Simulation summary

## Sr-Rh-Bi compound SrRh₂Bi₂ (P2₁/m), (010) slab, 9.5 Å thick layer
r²SCAN results
surface energy: 0.68 J/m2

## CeSbTe (P4/nmm), (100) slab, 8.6 Å thick layer
PBEsol results
surface energy: 0.88 J/m2

## CsHSe (R3m), (112̄0) slab, 14.0 Å thick layer
PBEsol results
surface energy: 0.15 J/m2

## cobalt silicide Co₂Si (Pnma), (110) slab, 7.3 Å thick layer
r²SCAN results
surface energy: 2.44 J/m2

## calcium niobium bismuth oxide CaNbBi₂O₈ (Cmmm), (010) slab, 10.7 Å thick layer
PBEsol results
surface energy: 0.55 J/m2

## V-Fe-Al compound V₄Fe₅Al (P4/mmm), (110) slab, 8.0 Å thick layer
r²SCAN results
remark: doubtful
surface energy: 2.36 J/m2

## Co-Pt-Cu compound CoPt₄Cu₅ (P1̄), (001) slab, 11.3 Å thick layer
PBEsol results
surface energy: 2.10 J/m2

## Pt-Ag compound Pt₆Ag₅ (C2/m), (100) slab, 22.1 Å thick layer
vdW-DF-C09 results
remark: doubtful: it includes the strain energy of another functional's geometry
surface energy: 2.34 J/m2